Simulation summary

Formula, Case, Functional, Remark, Transition level above valence band of monoclinic HfO2 (+1/0) [eV], Transition level below conduction band of monoclinic HfO2 (+1/0) [eV], Transition level above valence band of amorphous SiO2 (+1/0) [eV], Transition level below conduction band of amorphous SiO2 (+1/0) [eV]
O vacancy near the interface of monoclinic HfO2(001) on amorphous SiO2, "site bonded to 3 Hf atoms, 3.4 Å on the monoclinic HfO2 side of interface 1", hybrid DFT (HSE06), one site in one model; a metastable level; a nearby site is lower; a lower state of another sort isn't counted; this method missed its lab check, 4.07, 1.61, 4.62, 2.85